Compound, Symmetry, System, Functional, Remark, E_f [eV per atom], observed
TaNb5W6, Cm, -, PET-OMat-S (machine-learned potential), -, -0.03, -
TiOBr (titanium oxybromide), Pmmn, "2D form, 1 layer", PBE+D3(BJ), -, -2.21, -
mercury zinc telluride (Hg₂ZnTe₃), Imm2, -, rSCAN, doubtful: it includes the strain energy of another functional's geometry, -0.31, -
ε-tricopper antimonide, Pmmn, -, MACE-MPA-0 (machine-learned potential), -, 0.07, Cu3Sb (phase not stated): formation enthalpy = -2.5 kcal/mol (298 K)
ordered In₀.₇₅Ga₀.₂₅Sb, P-43m, -, PBE, -, -0.12, -
indium gallium aluminum arsenide (In₃Ga₂Al₂As₇), R3m, -, PBEsol, -, -0.27, -
monoclinic lithium metazirconate, C2/c, -, r2SCAN, doubtful: it includes the strain energy of another functional's geometry, -3.01, formation enthalpy = -3.0405 eV/atom (298.15 K)
MoP, P-6m2, -, PBEsol, -, -0.76, -
lead tin selenide (PbSn₄Se₅), I4/mmm, -, PBEsol, doubtful: it includes the strain energy of another functional's geometry, -0.47, -
ordered Ga₀.₇₅Al₀.₂₅N, C2/m, -, r2SCAN+D4, -, -0.57, -
ordered Ta₀.₃₇₅Nb₀.₆₂₅, Pmmm, -, PBEsol, -, 0.00, -
lithium strontium nitride (Li₄SrN₂), I4₁/amd, -, MACE-MPA-0+D3(BJ) (machine-learned potential), -, -0.58, -
LaScO₃ (lanthanum scandate), C2/m, -, PBEsol, -, -3.56, -
WTeCr₂O₁₂, P4, -, PBEsol, -, -1.46, -
hafnium zirconium titanium sulfide (HfZrTi₂S₈), P2/m, -, PBE+D3(BJ), -, -1.52, -
ZrTiS4, Cmmm, -, MACE-MPA-0 (machine-learned potential), -, -1.28, -